Si: silicon with 2 B and 1 N added, and 2 Si removed, in charge state −1, structure cfec21 by PBEsol -> energy relative to the starting structure 0.08 eV